r2SCAN-L gives hexagonal YAu3B2 [P6/mmm] a formation energy per atom of 0.22 eV/atom.

PET-MAD-S 1.6 (machine-learned potential) gives rhombohedral AlB3P4 [R3m] a V/N of 13.5 Å^3/atom.

PBEsol predicts that tetragonal Ca2In2O5 [I-42m] has a single-crystal elastic constant C13 of 108.6 GPa, a single-crystal elastic constant C33 of 183.5 GPa, a single-crystal elastic constant C44 of 47.48 GPa, a VRH Poisson's ratio of 0.360, a polycrystalline longitudinal elastic wave velocity vl of 5.610 km s⁻¹ and a polycrystalline shear wave velocity of 2.624 km s⁻¹.

PET-MAD-S 1.6 (machine-learned potential) predicts that orthorhombic magnesium orthovanadate (Mg3V2O8) [Cmce] (uniaxial strain ∥ [001]: +1.2%) has a V/N of 11.1 Å^3/atom.

HISS predicts that trigonal Sc2LiGa3 [P3m1] has a density of electronic states g(E) within roughly 0.2 eV on either side of the Fermi level of 0.175 states/eV per atom.

SG4 predicts that WPd3 [I4/mmm] (at 5 GPa) has a lowest zone-centre optic mode frequency (negative when imaginary) of 134.9 cm^-1.

r2SCAN gives orthorhombic TiSi3C4 [Amm2] ((001) in-plane biaxial strain of +1%) an elastic strain energy of 2.348 meV atom⁻¹ and an average in-plane stress (tensile positive) of 3.457 GPa.

vdW-DF3-opt2 gives trigonal HfZrNbTe6 [P3m1] a density of electronic states g(E) within roughly 0.2 eV on either side of the Fermi level of 0.485 states/eV per atom.